First-principles data

dissociative attachment process e + SeS2 → S + SeS⁻ in the gas phase by PBE0-D3(BJ)//ωB97X-D3(BJ) (remark: not checked against measurements) -> thermochemical threshold at 0 K 0.64 eV